Simulation summary

Q: What does ωB97M(2)//PBE0-D3(BJ) give for the gas-phase reaction Cu(hfac)(CO) → Cu(hfac) + CO (hfac: hexafluoroacetylacetonato) (remark: this method missed its lab check)?
A: The bond dissociation enthalpy at 298 K is 174.6 kJ/mol.

Task: estimate the scalar-relativistic PBE0 result for an isolated pair of neutral Sn and Cs atoms (lowest electronic state found, head-on collision, by centre-of-mass energy) (remark: not checked against measurements).
Answer: distance of closest approach (at 1 eV) 2.491 Å, distance of closest approach (at 3 eV) 2.266 Å, distance of closest approach (at 10 eV) 1.952 Å, distance of closest approach (at 30 eV) 1.640 Å, distance of closest approach (at 100 eV) 1.294 Å and distance of closest approach (at 300 eV) 1.013 Å

Task: estimate the a collision-limit estimate on PBE0-D3(BJ) result for the gas-phase reaction Fe(PF3)4 → Fe(PF3)3 + PF3 (remark: not checked against measurements).
Answer: log10 of an upper bound on the high-pressure rate constant in s⁻¹ (200 °C) 3.0, log10 of an upper bound on the high-pressure rate constant in s⁻¹ (300 °C) 5.8 and log10 of an upper bound on the high-pressure rate constant in s⁻¹ (400 °C) 7.8

Q: What does DFT-PBEsol give for wurtzite AlN with Lu on 8.33% of the cation sites ((0001) film at -3% biaxial strain, one quasi-random Al44Lu4N48 cell, single domain) (remark: not checked against measurements)?
A: The piezoelectric constant e33 is 1.12 C/m², the piezoelectric constant e31 is -0.77 C/m², the piezoelectric constant e15 is -0.56 C/m² and the piezoelectric constant e31,f of a clamped film is -1.13 C/m².

Task: estimate the binary-encounter-Bethe (BEB) theory on Hartree-Fock orbitals with an ωB97M-V threshold result for gaseous SiCl3(NHtBu) (name: (tert-butylamino)trichlorosilane) (remark: not checked against measurements).
Answer: electron-impact ionization rate coefficient (Maxwellian electrons, kT = 2 eV) 3.3e-16 m³/s, electron-impact ionization rate coefficient (Maxwellian electrons, kT = 3 eV) 3.2e-15 m³/s, electron-impact ionization rate coefficient (Maxwellian electrons, kT = 5 eV) 2.5e-14 m³/s and electron-impact ionization rate coefficient (Maxwellian electrons, kT = 10 eV) 1.5e-13 m³/s

Q: What does r²SCAN+rVV10 give for adsorbed H atom on the bare (111) surface of gold (coverage 0.86 per nm²) (remark: the real surface's reconstruction is left out)?
A: The shortest bond from adsorbate H to surface Au is 1.87 Å.

Q: What does rev-vdW-DF2 give for the loss of one H atom from adsorbed CH2CC to the Al/Ni-terminated NiAl(110) surface, leaving CHCC* and H*?
A: The C-H distance in the transition state (breaking bond) is 1.65 Å, the magnitude of the transition state's imaginary frequency (rigid slab) is 841 cm-1, the net Bader charge on the adsorbate in the transition state is -1.91 e and the zero-point correction to the forward barrier is -0.16 eV.

Q: What does HSE06-D3(BJ)//r²SCAN+rVV10 give for the etch reaction CaF2(s) + HBr(g) → CaFBr(g) + HF(g) of bulk CaF2 in Fm-3m (remark: only r2SCAN+rVV10 has a lab check's verdict)?
A: The overall reaction energy per atom removed is 4.11 eV.